First-principles data

| compound | symmetry | case | functional | result |
|---|---|---|---|---|
| beta-Si$_3$N$_4$ | P6$_3$/m | +0.8% biaxial strain parallel to (11$\bar{2}$0) | GFN1-xTB (tight binding) | energy difference ΔE with respect to the unstrained lattice 1.554 meV atom⁻¹; average in-plane normal stress (+ tensile, − compressive) 2.728 GPa |
| ordered W$_{0.5}$Mo$_{0.5}$N | Pmm2 | -0.75% axial strain in the [100] direction | DFT (PBE) | N(E) within ~0.2 eV of E$_F$ 0.531 states/eV per atom; mean Fermi speed 5.365 10⁵ m/s; energy difference ΔE with respect to the unstrained lattice 1.015 meV atom⁻¹; axial stress under uniaxial loading (tensile positive) -4.086 GPa |